Computed values

HSE06 ΔSCF on r²SCAN geometries gives P at the Ga position in zinc blende GaAs (#216) (charge +2, atom: As with 1 P at 2.38 Å and 3 Ga at 2.53 Å, 2.4 Å from the defect) (remark: such values missed their lab check; one k-point can split like atoms by about 0.3 eV) an As 3d XPS chemical shift relative to the defect-free host of 1.21 eV.